{"formula": "wurtzite AlN alloyed with Zn and Zr at 8.33% and 8.33% of the cation sites, respectively", "case": "(0001) film at -3% biaxial strain, one quasi-random Al40Zn4Zr4N48 cell", "xc": "r2SCAN+rVV10", "mean Born effective charge of Al, ⊥ c [e]": 2.57, "mean transverse (Born) effective charge Z*_T of Al for displacement and polarization along c [e]": 2.71, "mean Born effective charge of Zn, ⊥ c [e]": 1.71, "mean transverse (Born) effective charge Z*_T of Zn for displacement and polarization along c [e]": 1.97, "mean Born effective charge of Zr, ⊥ c [e]": 3.90, "mean transverse (Born) effective charge Z*_T of Zr for displacement and polarization along c [e]": 4.34}
{"formula": "wurtzite AlN alloyed with Zn and Ti at 16.7% and 16.7% of the cation sites, respectively", "case": "(0001) film at 0% biaxial strain, one quasi-random Al32Zn8Ti8N48 cell", "xc": "r2SCAN+rVV10", "mean Born effective charge of Al, ⊥ c [e]": 2.67, "mean transverse (Born) effective charge Z*_T of Al for displacement and polarization along c [e]": 2.81, "mean Born effective charge of Zn, ⊥ c [e]": 1.84, "mean transverse (Born) effective charge Z*_T of Zn for displacement and polarization along c [e]": 2.00, "mean Born effective charge of Ti, ⊥ c [e]": 3.51, "mean transverse (Born) effective charge Z*_T of Ti for displacement and polarization along c [e]": 3.84}
{"formula": "wz-AlN with a cation-site Er concentration of 25%", "case": "stress-free, one quasi-random Al36Er12N48 cell", "xc": "r2SCAN+rVV10", "mean Born effective charge of Al, ⊥ c [e]": 2.61, "mean transverse (Born) effective charge Z*_T of Al for displacement and polarization along c [e]": 2.71, "mean Born effective charge of Er, ⊥ c [e]": 3.01, "mean transverse (Born) effective charge Z*_T of Er for displacement and polarization along c [e]": 3.28, "mean Born effective charge of N, ⊥ c [e]": -2.71, "mean transverse (Born) effective charge Z*_T of N for displacement and polarization along c [e]": -2.85}
{"formula": "wurtzite-type Al0.67Sc0.33N substituted with magnesium on 18.8% of the cation sites and compensating nitrogen vacancies on 6.25% of the nitrogen sites", "case": "stress-free, one quasi-random Al23Sc16Mg9N45 cell", "xc": "r2SCAN+rVV10", "mean Born effective charge of Al, ⊥ c [e]": 2.54, "mean transverse (Born) effective charge Z*_T of Al for displacement and polarization along c [e]": 2.64, "mean Born effective charge of Sc, ⊥ c [e]": 2.95, "mean transverse (Born) effective charge Z*_T of Sc for displacement and polarization along c [e]": 3.13, "mean Born effective charge of Mg, ⊥ c [e]": 1.81, "mean transverse (Born) effective charge Z*_T of Mg for displacement and polarization along c [e]": 2.07}
{"formula": "Al,Si-codoped t-HfO2 (P42/nmc) with 6.25% Al and 3.12% Si on the cation sublattice and 1.56% of O sites vacant for charge compensation", "case": "stress-free, one quasi-random Hf29Al2SiO63 cell", "xc": "r2SCAN+rVV10", "remark": "the tetragonal cell is distorted, and is tetragonal only on average", "mean Z* of Al [e]": 3.26, "mean Z* of Hf [e]": 5.15, "mean Z* of Si [e]": 3.49, "mean Z* of O [e]": -2.53}
{"formula": "wurtzite AlN alloyed with Ca and Ti at 8.33% and 8.33% of the cation sites, respectively", "case": "(0001) film at -3% biaxial strain, one quasi-random Al40Ca4Ti4N48 cell", "xc": "r2SCAN+rVV10", "mean Born effective charge of Al, ⊥ c [e]": 2.57, "mean transverse (Born) effective charge Z*_T of Al for displacement and polarization along c [e]": 2.71, "mean Born effective charge of Ca, ⊥ c [e]": 2.23, "mean transverse (Born) effective charge Z*_T of Ca for displacement and polarization along c [e]": 2.39, "mean Born effective charge of Ti, ⊥ c [e]": 3.50, "mean transverse (Born) effective charge Z*_T of Ti for displacement and polarization along c [e]": 3.84}
{"formula": "wz-AlN with a cation-site Er concentration of 41.7%", "case": "stress-free, one quasi-random Al28Er20N48 cell", "xc": "r2SCAN+rVV10", "mean Born effective charge of Al, ⊥ c [e]": 2.65, "mean transverse (Born) effective charge Z*_T of Al for displacement and polarization along c [e]": 2.76, "mean Born effective charge of Er, ⊥ c [e]": 3.00, "mean transverse (Born) effective charge Z*_T of Er for displacement and polarization along c [e]": 3.22, "mean Born effective charge of N, ⊥ c [e]": -2.79, "mean transverse (Born) effective charge Z*_T of N for displacement and polarization along c [e]": -2.95}
{"formula": "wz-Al0.75Sc0.25N with a cation-site Ga concentration of 8.33%", "case": "(0001) film at -1% biaxial strain, one quasi-random Al32Sc12Ga4N48 cell", "xc": "r2SCAN+rVV10", "mean Born effective charge of Al, ⊥ c [e]": 2.61, "mean transverse (Born) effective charge Z*_T of Al for displacement and polarization along c [e]": 2.72, "mean Born effective charge of Ga, ⊥ c [e]": 2.63, "mean transverse (Born) effective charge Z*_T of Ga for displacement and polarization along c [e]": 2.74, "mean Born effective charge of Sc, ⊥ c [e]": 3.01, "mean transverse (Born) effective charge Z*_T of Sc for displacement and polarization along c [e]": 3.21}
{"formula": "t-Hf0.5Zr0.5O2:Al (P42/nmc) with 6.25% Al on the cation sublattice and 1.56% charge-compensating V_O on the O sublattice", "case": "clamped to the polar phase's (001) plane at -2% biaxial strain, in its own lowest orientation, one quasi-random Hf15Zr15Al2O63 cell", "xc": "r2SCAN+rVV10", "mean Z* of Al [e]": 3.24, "mean Z* of Hf [e]": 5.24, "mean Z* of Zr [e]": 5.37, "mean Z* of O [e]": -2.63}
{"formula": "wz-AlN with a cation-site Y concentration of 16.7%", "case": "(0001) film at +3% biaxial strain, one quasi-random Al40Y8N48 cell", "xc": "r2SCAN+rVV10", "mean Born effective charge of Al, ⊥ c [e]": 2.59, "mean transverse (Born) effective charge Z*_T of Al for displacement and polarization along c [e]": 2.74, "mean Born effective charge of Y, ⊥ c [e]": 3.14, "mean transverse (Born) effective charge Z*_T of Y for displacement and polarization along c [e]": 3.50, "mean Born effective charge of N, ⊥ c [e]": -2.68, "mean transverse (Born) effective charge Z*_T of N for displacement and polarization along c [e]": -2.87}
{"formula": "wz-AlN with a cation-site In concentration of 16.7%", "case": "(0001) film at -3% biaxial strain, one quasi-random Al40In8N48 cell", "xc": "r2SCAN+rVV10", "mean Born effective charge of Al, ⊥ c [e]": 2.55, "mean transverse (Born) effective charge Z*_T of Al for displacement and polarization along c [e]": 2.68, "mean Born effective charge of In, ⊥ c [e]": 2.62, "mean transverse (Born) effective charge Z*_T of In for displacement and polarization along c [e]": 2.81, "mean Born effective charge of N, ⊥ c [e]": -2.56, "mean transverse (Born) effective charge Z*_T of N for displacement and polarization along c [e]": -2.70}
{"formula": "wurtzite AlN with Zn on 8.33% of the cation sites and Si on 8.33% of the cation sites", "case": "(0001) film at -2% biaxial strain, one quasi-random Al40Zn4Si4N48 cell", "xc": "r2SCAN+rVV10", "mean Born effective charge of Al, ⊥ c [e]": 2.55, "mean transverse (Born) effective charge Z*_T of Al for displacement and polarization along c [e]": 2.69, "mean Born effective charge of Zn, ⊥ c [e]": 1.68, "mean transverse (Born) effective charge Z*_T of Zn for displacement and polarization along c [e]": 1.88, "mean Born effective charge of Si, ⊥ c [e]": 3.08, "mean transverse (Born) effective charge Z*_T of Si for displacement and polarization along c [e]": 3.33}
{"formula": "wurtzite AlN alloyed with Zn and Ti at 16.7% and 16.7% of the cation sites, respectively", "case": "stress-free, one quasi-random Al32Zn8Ti8N48 cell", "xc": "r2SCAN+rVV10", "mean Born effective charge of Al, ⊥ c [e]": 2.67, "mean transverse (Born) effective charge Z*_T of Al for displacement and polarization along c [e]": 2.81, "mean Born effective charge of Zn, ⊥ c [e]": 1.84, "mean transverse (Born) effective charge Z*_T of Zn for displacement and polarization along c [e]": 2.00, "mean Born effective charge of Ti, ⊥ c [e]": 3.51, "mean transverse (Born) effective charge Z*_T of Ti for displacement and polarization along c [e]": 3.84}
{"formula": "wz-AlN with a cation-site B concentration of 16.7%", "case": "(0001) film at -1% biaxial strain, one quasi-random Al40B8N48 cell", "xc": "r2SCAN+rVV10", "mean Born effective charge of Al, ⊥ c [e]": 2.54, "mean transverse (Born) effective charge Z*_T of Al for displacement and polarization along c [e]": 2.70, "mean Born effective charge of B, ⊥ c [e]": 2.29, "mean transverse (Born) effective charge Z*_T of B for displacement and polarization along c [e]": 2.35, "mean Born effective charge of N, ⊥ c [e]": -2.50, "mean transverse (Born) effective charge Z*_T of N for displacement and polarization along c [e]": -2.64}
{"formula": "Al,Si-codoped t-HfO2 (P42/nmc) with 12.5% Al and 6.25% Si on the cation sublattice and 3.12% of O sites vacant for charge compensation", "case": "stress-free, one quasi-random Hf26Al4Si2O62 cell", "xc": "r2SCAN+rVV10", "remark": "the tetragonal cell is distorted, and is tetragonal only on average", "mean Z* of Al [e]": 3.17, "mean Z* of Hf [e]": 5.08, "mean Z* of Si [e]": 3.65, "mean Z* of O [e]": -2.45}
{"formula": "wurtzite AlN alloyed with Ca and Si at 4.17% and 4.17% of the cation sites, respectively", "case": "stress-free, one quasi-random Al44Ca2Si2N48 cell", "xc": "r2SCAN+rVV10", "mean Born effective charge of Al, ⊥ c [e]": 2.54, "mean transverse (Born) effective charge Z*_T of Al for displacement and polarization along c [e]": 2.69, "mean Born effective charge of Ca, ⊥ c [e]": 2.16, "mean transverse (Born) effective charge Z*_T of Ca for displacement and polarization along c [e]": 2.22, "mean Born effective charge of Si, ⊥ c [e]": 3.07, "mean transverse (Born) effective charge Z*_T of Si for displacement and polarization along c [e]": 3.20}